Calculated properties

| formula | symmetry | system | theory | result | experiment |
|---|---|---|---|---|---|
| ReAl6 | Cmcm | - | PBE | unit-cell edge length a 7.626 Å; cell length b 6.619 Å; c-axis lattice parameter 9.087 Å; ρ 5.041 g/cm3; average nearest-neighbor distance ⟨d_NN⟩ 2.587 Å; d_min(Re–first shell) 2.541 Å | density 5.1 g/cm³ (X-ray) |
| HfTaNbN3 | P21/m | -2.4% uniaxial strain along [100] | PBEsol | unit-cell edge length a 5.377 Å; cell length b 3.108 Å; c-axis lattice parameter 7.691 Å; ρ 12.77 g/cm3; average nearest-neighbor distance ⟨d_NN⟩ 2.170 Å; d_min(Ta–first shell) 2.128 Å | - |
| YScSi2O7 | C2 | +2% biaxial strain in the (001) plane | PBE | unit-cell edge length a 6.885 Å; cell length b 8.951 Å; c-axis lattice parameter 4.648 Å; ρ 3.586 g/cm3; average nearest-neighbor distance ⟨d_NN⟩ 1.747 Å; d_min(Si–first shell) 1.643 Å | - |
| Mn3PtCu2Al6 | P2/m | at 4.5 GPa | PBE | unit-cell edge length a 7.310 Å; cell length b 2.785 Å; c-axis lattice parameter 8.326 Å; ρ 6.870 g/cm3; average nearest-neighbor distance ⟨d_NN⟩ 2.563 Å | - |
| MnRuCo2Pt2Ni2 | P4/mmm | -3.6% biaxial strain in the (001) plane | PBE | unit-cell edge length a 3.644 Å; c-axis lattice parameter 15.06 Å; ρ 12.98 g/cm3; average nearest-neighbor distance ⟨d_NN⟩ 2.527 Å; d_min(Ru–first shell) 2.474 Å; maximum distance from Ru to its first-shell neighbors 2.760 Å | - |
| ordered Zn0.75Cd0.25S0.5Se0.25Te0.25 | Cm | +1% biaxial strain in the (001) plane | r2SCAN | unit-cell edge length a 13.52 Å; cell length b 8.203 Å; c-axis lattice parameter 9.711 Å; ρ 4.970 g/cm3; average nearest-neighbor distance ⟨d_NN⟩ 2.436 Å; d_min(Te–first shell) 2.585 Å | - |
| ordered W0.5Mo0.5Se0.25Te1.75 | P3m1 | - | rev-vdW-DF2 | unit-cell edge length a 3.516 Å; c-axis lattice parameter 27.97 Å; ρ 8.491 g/cm3; average nearest-neighbor distance ⟨d_NN⟩ 2.710 Å; d_min(W–first shell) 2.582 Å; maximum distance from W to its first-shell neighbors 2.746 Å | - |
| Zr3HfO8 | R-3m | at 20 GPa | PBEsol | unit-cell edge length a 3.496 Å; c-axis lattice parameter 34.25 Å; ρ 7.974 g/cm3; average nearest-neighbor distance ⟨d_NN⟩ 2.135 Å; d_min(Zr–first shell) 2.142 Å; maximum distance from Zr to its first-shell neighbors 2.149 Å | - |